With SevenNet-l3i5 (machine-learned potential), we obtain for Co7Ni5 (space group Pmm2) a volume of 11 Å³ per atom.
Calculations on PbCd2Te3 (space group P3m1) with GLLB-SC (remark: doubtful) yield a hole mass (harmonic mean over directions) of 0.735 m_e.